1. Fe$_{5}$Zn intermetallic [P4/mmm], (001) face, sites: 1: RPA, on RPBE's structures ΔE_H* (RPA) -0.19 eV, ΔE_N* (RPA) -0.71 eV, RPA adsorption energy difference ΔE_H* − ΔE_N* 0.51 eV
2. Ta4Ir5Ga [C2/m], (001) surface, sites: 1: RPA, on RPBE's structures ΔE_H* (RPA) -0.57 eV
3. L10 NiPt [P4/mmm], (101) surface, sites: 1: RPA, on RPBE's structures ΔE_H* (RPA) -0.50 eV
4. PtCu$_{3}$ intermetallic [Pm$\bar{3}$m], (111) face, sites: 1: RPA, on RPBE's structures ΔE_H* (RPA) -0.41 eV
5. ScWC$_{2}$ (scandium tungsten carbide) [R$\bar{3}$m], (10$\bar{1}$4) face, sites: 1: RPA, on RPBE's structures ΔE_H* (RPA) -0.42 eV
6. Ni$_{2}$GaSi$_{3}$ (nickel gallium silicide) [R$\bar{3}$m], (0001) face, sites: 1: RPA, on RPBE's structures ΔE_H* (RPA) -0.06 eV, ΔE$_{ads}$ of CO at the RPA level -0.03 eV, ΔE_H* − ΔE_CO* at the RPA level -0.03 eV
7. Hf$_{2}$In$_{2}$C (hafnium indium carbide) [R$\bar{3}$m], (0001) face, sites: 1: RPA, on RPBE's structures ΔE_H* (RPA) 0.27 eV
8. MgNiIr [Imma], (101) surface: RPA, on RPBE's structures ΔE_H* (RPA) -0.38 eV
9. CuNiTe (copper nickel telluride) [P4/nmm], (001) face, sites: 1: RPA, on RPBE's structures ΔE_H* (RPA) 0.58 eV
10. HfTiC2 [P4/mmm], (110) surface, sites: 1: RPA, on RPBE's structures ΔE_H* (RPA) -0.44 eV, ΔE$_{ads}$ of OH at the RPA level -0.15 eV, ΔE_H* − ΔE_OH* at the RPA level -0.29 eV
11. Hf2Zr2O [P4/mmm], (100) surface, sites: 1: RPA, on RPBE's structures ΔE_H* (RPA) -0.78 eV
12. Pt$_{2}$GaSi$_{3}$ (platinum gallium silicide) [R3m], (0001) face, sites: 2: RPA, on RPBE's structures ΔE_H* (RPA) -0.11 eV, ΔE$_{ads}$ of CO at the RPA level 0.27 eV, ΔE_H* − ΔE_CO* at the RPA level -0.38 eV
13. FeNiPt$_{2}$ intermetallic [P4/mmm], (111) face, sites: 1: RPA, on RPBE's structures ΔE_H* (RPA) -0.43 eV
14. Ti2TaIr3 [Pmma], (100) surface: RPA, on RPBE's structures ΔE_H* (RPA) -0.79 eV
15. Hf$_{3}$NbO (hafnium niobium oxide) [Pm$\bar{3}$m], (100) face, sites: 1: RPA, on RPBE's structures ΔE_H* (RPA) -0.70 eV
16. NiSn [P63/mmc], (10-10) surface, sites: 1: RPA, on RPBE's structures ΔE_H* (RPA) -0.45 eV